Crystal & Space group & Method & Remark & E_form [eV atom⁻¹] \\
\hline
K4ZnPAs & R3m & DFT-PBEsol & - & -0.40 \\
Sn4GeC3 & P-43m & DFT-PBEsol & - & 0.79 \\
AuCu3-type LaPd3 & - & rev-vdW-DF2 & doubtful: it includes the strain energy of another functional's geometry & -0.81 \\
PtNiSi2 & Pmc21 & MACE-MPA-0 (machine-learned potential) & - & -0.58 \\